HISS gives V_O + 2 H near the a-HfO2/a-InGa3Zn2O8 interface (6.3 Å into the amorphous InGa3Zn2O8 from interface 1) (remark: one site in one model; shallow levels aren't counted; the passivant doesn't stay bonded at the defect; a nearby site is lower; a lower state of another sort isn't counted; the defect moves or rebonds away from this site; includes a wider rearrangement of the stack) a stable charge state at the a-InGa3Zn2O8 VBM of 4 e and a q(EF = E_CBM), a-InGa3Zn2O8 of 2 e. HISS predicts that Ga-site Ge with added H close to the a-Al2O3/a-InGa3Zn2O8 interface (2.1 Å into the amorphous InGa3Zn2O8 from interface 1) (remark: one site in one model; shallow levels aren't counted; includes a wider rearrangement of the stack) has a stable charge state at the a-InGa3Zn2O8 VBM of 2 e and a q(EF = E_CBM), a-InGa3Zn2O8 of 0.00 e.